* GaSb doped to 10^18.16 cm⁻³ with zinc and grown at 400 °C with the anion chemical potential a fraction 0.62 of the way from the anion-poor to the anion-rich limit: VASP (PBEsol) log10 of the hole concentration in cm⁻³ 18.71, log₁₀ of the solute saturation concentration in cm⁻³ 20.52, chemical-potential supersaturation -0.734 eV
* GaSb doped to 10^19.7 cm⁻³ with germanium, grown at 700 °C in 10^−2.5 bar of hydrogen with the anion chemical potential a fraction 0.5 of the way from the anion-poor to the anion-rich limit, and subsequently annealed at 375 °C: our DFT code (r2SCAN) log10 of the hole concentration in cm⁻³ 19.71, compensating charge density (log10 of the value in cm⁻³) 16.02, log₁₀ of the solute saturation concentration in cm⁻³ 20.50, chemical-potential supersaturation -0.396 eV
* c-BN with 10^19.2 cm⁻³ of Be incorporated during growth (1400 °C, anion share 1, 10^−3.5 bar hydrogen) and a subsequent anneal at 575 °C: VASP (PBEsol) (remark: hydrogen from H2 or its compound with the anion, whichever gives it the lower chemical potential) log10 of the hole concentration in cm⁻³ 18.57, acceptor ionization energy 0.174 eV, chemical-potential supersaturation -0.155 eV
* InSe, doped with 10^16.2 cm⁻³ Cd, grown at 600 °C with anion share 0.7: our DFT code (r2SCAN) log10 of the hole concentration in cm⁻³ 16.11, compensating charge density (log10 of the value in cm⁻³) 15.39, log₁₀ of the solute saturation concentration in cm⁻³ 18.06, chemical-potential supersaturation -0.377 eV
* as-grown diamond (C) with 10^20.7 cm⁻³ B doping (growth temperature 1700 °C): VASP (PBEsol) log10 of the hole concentration in cm⁻³ 20.70, log₁₀ of the solute saturation concentration in cm⁻³ 20.32, chemical-potential supersaturation 0.320 eV
* boron-doped 4H-SiC with a doping concentration of 10^17.5 cm⁻³, grown at 2200 °C, an anion share of 0.9 and a hydrogen pressure of 10^−1 bar: VASP (PBEsol with hybrid band edges) (remark: hydrogen from H2 or its compound with the anion, whichever gives it the lower chemical potential) log10 of the hole concentration in cm⁻³ 15.42, compensating charge density (log10 of the value in cm⁻³) 15.19, chemical-potential supersaturation -1.39 eV
* SnSe doped to 10^19.95 cm⁻³ with sodium and grown at 700 °C with the anion chemical potential a fraction 1 of the way from the anion-poor to the anion-rich limit: HSE (33% exact exchange) defect energies in mass action log10 of the hole concentration in cm⁻³ 20.07, log₁₀ of the solute saturation concentration in cm⁻³ 20.07, chemical-potential supersaturation -0.0423 eV
* GaAs-based alloy (GaP fraction: 45%, dopant: Mg, doping level: 10^18.18/cm³, growth temp.: 1000 °C, anion share: 0.5): HSE (33% exact exchange) defect energies in mass action log10 of the hole concentration in cm⁻³ 18.10, compensating charge density (log10 of the value in cm⁻³) 13.77, log₁₀ of the solute saturation concentration in cm⁻³ 18.86, chemical-potential supersaturation -0.347 eV
* ZnTe doped to 10^19.7 cm⁻³ with sodium, grown at 1000 °C in 10^0 bar of hydrogen with the anion chemical potential a fraction 0.9 of the way from the anion-poor to the anion-rich limit, and subsequently annealed at 700 °C: VASP (PBEsol with hybrid band edges) log10 of the hole concentration in cm⁻³ 18.08, compensating charge density (log10 of the value in cm⁻³) 18.98, chemical-potential supersaturation 0.110 eV
* GaP-based alloy (GaAs fraction: 24%, dopant: Be, doping level: 10^18.5/cm³, growth temp.: 950 °C, anion share: 0.5): our DFT code (r2SCAN) log10 of the hole concentration in cm⁻³ 18.43, acceptor ionization energy 0.0347 eV, log₁₀ of the solute saturation concentration in cm⁻³ 20.37, chemical-potential supersaturation -0.931 eV
* Ge:Ga,Sn grown at 900 °C with [Ga] = 10^20 cm⁻³ and [Sn] = 10^20.3 cm⁻³: VASP (PBEsol with hybrid band edges) log10 of the hole concentration in cm⁻³ 20.00, chemical-potential supersaturation -0.313 eV
* WSe$_2$ doped to 10^17.5 cm⁻³ with niobium and grown at 1100 °C with the anion chemical potential a fraction 0.12 of the way from the anion-poor to the anion-rich limit: our DFT code (r2SCAN) log10 of the hole concentration in cm⁻³ 17.36, acceptor ionization energy 0.0823 eV, log₁₀ of the solute saturation concentration in cm⁻³ 21.08, chemical-potential supersaturation -1.55 eV